DFT results

| compound | symmetry | functional | ionization potential (IP) [eV] |
|---|---|---|---|
| rhombohedral aluminum fluoride (01-12) | - | r²SCAN | 10.03 |
| B5C2N5 (100) | Pmma | r²SCAN | 4.75 |